DFT results

formula  space group  system  method  remark  result
α-AlF3(01-12) plus one AlF3 unit  -  reaction Al* + 3 F* + 3 Hacac(g) → Al(acac)3(g) + 3 HF(g) at the added Al atom (originally bonded to 5 F), lateral cell area of 1.92 nm²  ωB97M-V//r2SCAN+rVV10  r2SCAN+rVV10 missed its lab check on which materials etch  overall reaction energy per atom removed 1.98 eV
reaction AlH2(Me-amd)* → AlH(Me-amd)* + H* on Ir(111)  -  Me-amd: N,N'-dimethylacetamidinate  rev-vdW-DF2  -  Al-H bond length in the transition state (breaking bond) 2.75 angstrom; TS imaginary mode frequency with a frozen slab (absolute value) 288 cm-1; q_ads(TS), net Bader charge 1.16 e; zero-point energy correction to the forward activation energy -0.06 eV
free pair of neutral cobalt and tellurium atoms  -  screened-to-unscreened ratio of the internuclear potential, for the lowest state found  scalar-relativistic r2SCAN  not checked against measurements; r2SCAN's free Co atom has a configuration that isn't the lowest in CCSD(T)  screening function at an interatomic distance of 1.6 Å 0.000613; screening function at an interatomic distance of 1.8 Å 5.59e-05; screening function at an interatomic distance of 2 Å -0.000215; screening function at an interatomic distance of 2.2 Å -0.000327
nitrogen substituting for oxygen in amorphous gallium zinc oxide with Ga:Zn = 1:5  -  O site, d(Ga–O) = 1.80, 1.82 Å and d(Zn–O) = 1.96 Å in the defect-free cell  HSE  a learned potential made the glass; not checked against measurements, and a related check on crystals missed; a single hole may be bound too weakly; one site in one model  trap depth Ec − Et (1-/0) 0.68 eV; trap level Et − Ev (1-/0) 1.90 eV
wurtzite ZnO  P63mc  Pb on Zn's site  HSE  a further charge may be stable  most positive thermodynamically stable charge state 2 e; minimum stable charge state 0.00 e
F-covered amorphous Al2O3 (7.2 F atoms/nm²)  -  ligand transfer F* + Sn(acac)2 → acac* + SnF(acac), which hands acac to a top Al atom (originally bonded to 2 O and 2 F), lateral cell area of 1.11 nm²  r2SCAN+rVV10  one patch of a glass that a learned potential made; the surface is metastable, as it has a lower form  new O–Al bond length in the product 1.83 angstrom
gas-phase formation of WHCl5 and BH2Cl from WCl6 and BH3 via ligand exchange  -  -  ωB97M-V//ωB97X-D3(BJ) (ωB97X-V for some structures)  -  Eckart tunnelling factor κ at 100 °C for the highest TS 1; Eckart tunnelling factor κ at 200 °C for the highest TS 1; Eckart tunnelling factor κ at 300 °C for the highest TS 1; Eckart tunnelling factor κ at 400 °C for the highest TS 1
a-InGaZnO4 model prepared by cooling at 3 K/ps  -  without defects  HSE06 ΔSCF on r2SCAN geometries  such values missed their lab check; a learned potential made the glass  change in the mean binding-energy difference O 1s less Ga 2p (relative to crystalline β-Ga2O3, mean over 7 quenched samples) -0.24 eV; change in the mean binding-energy difference O 1s less Ga 2p (relative to crystalline β-Ga2O3, lowest of 7 quenched samples) -0.28 eV; change in the mean binding-energy difference O 1s less Ga 2p (relative to crystalline β-Ga2O3, highest of 7 quenched samples) -0.18 eV; 1σ scatter of the shift in mean BE(O 1s) − mean BE(Ga 2p) over 7 quenched structures 0.04 eV; change in the mean binding-energy difference O 1s less In 3d (relative to crystalline In2O3, mean over 7 quenched samples) 0.12 eV; change in the mean binding-energy difference O 1s less In 3d (relative to crystalline In2O3, lowest of 7 quenched samples) -0.03 eV
Si0.5Ge0.5(100)-(2×1), with one H on each dimer atom  -  N atom (in C6H18N3Zr; bonded to 2 C and Zr; one of 3 alike) of the adsorbed product of the step Si-H* + Zr(NMe2)4 → Si-Zr(NMe2)3* + HNMe2, coverage 0.82 per nm²  r2SCAN ΔSCF on r2SCAN+rVV10 geometries  not checked against measurements; one random arrangement of the alloy; the product may have lower forms  ΔEb(N 1s) vs. gas-phase Zr[N(CH3)2]4 (N bonded to 2 C and Zr) 0.01 eV; initial-state ΔBE of N 1s (reference: N bonded to 2 C and Zr in Zr(NMe2)4 vapor) 1.34 eV; final-state (screening) part of the N 1s shift (relative to N bonded to 2 C and Zr in gaseous Zr(NMe2)4) -1.33 eV
deposition of one formula unit of solid Ni2Si from the gaseous precursors 2 Ni(CO)4 + 3 SiH2I2 with 2 SiHI3 + 8 CO + 2 H2 as gaseous by-products  -  -  optB88-vdW//rev-vdW-DF2  this method missed its lab check, putting depositions too far uphill  ZPE-uncorrected reaction energy (electronic energies only) 3.89 eV; free energy change of the reaction at 200 °C, 1 bar of each gas -0.84 eV; free energy change of the reaction at 300 °C, 1 bar of each gas -1.73 eV; free energy change of the reaction at 400 °C, 1 bar of each gas -2.62 eV
CHC(CH)N adsorbed on Mo(111)  -  -  rev-vdW-DF2  -  net QTAIM charge on the adsorbate -2.24 e; Δφ on adsorption at 1.2 nm² per adsorbate -0.13 eV; ω_max of the adsorbate (harmonic) 2999 cm-1
Al(Me-amd)I adsorbed on Al-terminated θ-CuAl2(001)  -  Me-amd: N,N'-dimethylacetamidinate  rev-vdW-DF2  -  Δφ on adsorption at 1.46 nm² per adsorbate 0.17 eV; ω_max of the adsorbate (harmonic) 3013 cm-1
polar o-phase of ZrO2 (Pca2₁)  -  (001) layer strained biaxially by -1%, no domain walls, long axis as 1 and polarization direction as 3, fluorite taken as the nonpolar reference  DFT-LDA  not checked against measurements  elastic tensor component C11 437 GPa; elastic tensor component C22 399 GPa; elastic tensor component C33 392 GPa; elastic tensor component C23 143 GPa; elastic tensor component C13 142 GPa; elastic tensor component C12 191 GPa
the gas-phase dissociation Hf(NEtMe)2 → Hf(NEtMe) + NEtMe  -  -  B2GP-PLYP-D3(BJ)//ωB97X-D3(BJ)  not checked against measurements  BDE at 0 K 3.95 eV
hydroxylated m-HfO2(-111) with 2.3 terminal and 2.3 bridging OH groups per nm²  -  reaction O-H* + Ir(acac)3 → O-Ir(acac)2* + Hacac (first ligand exchange), 1.31 nm² slab cell  HSE06-D3(BJ)//r2SCAN+rVV10  r2SCAN+rVV10 missed its lab check on barriers; crowded by its periodic images  activation barrier relative to the adsorbed state 1.71 eV; reverse barrier (from the adsorbed state) 2.62 eV
CH2CO(ads) → CH2(ads) + CO(ads) on Pt(111)  -  -  RPBE//rev-vdW-DF2  -  ETS − EIS, with the adsorbed reactant as initial state 0.99 eV; Ea,app (from the gas-phase reactant) -0.10 eV